First-principles data

At the DFT (PBEsol) level, Hf$_{6}$MnZn$_{5}$ in Immm, No. 71 shows a lattice constant a of 4.582 angstrom, a b of 6.499 angstrom and a lattice parameter c of 13.66 angstrom. At the DFT (r2SCAN) level, Pb replacing Al in H-phase Ti$_{2}$AlC (5.56% Pb-doped) shows a lattice constant a of 3.062 angstrom, a lattice parameter c of 13.73 angstrom, an average of the 12 shortest interatomic distances from the doping site of 3.040 angstrom and a relative change in mean atomic volume of 0.609 %. According to hybrid DFT (HSE06), Sb replacing Bi (3-fold site) in CaBi$_{2}$TiO$_{6}$ in R3, No. 146 (1/6 substitution) has a lattice constant a of 5.798 angstrom, a lattice parameter c of 14.79 angstrom, an average of the 3 shortest interatomic distances from the doping site of 2.041 angstrom and a relative change in mean atomic volume of 1.389 %. According to DFT (r2SCAN), Mn replacing Hf in Hf$_{3}$VC$_{4}$ in Pm$\bar{3}$m, No. 221 (1/12 substitution) has a lattice constant a of 4.513 angstrom, an average of the 6 shortest interatomic distances from the doping site of 2.196 angstrom and a relative change in mean atomic volume of -1.713 %.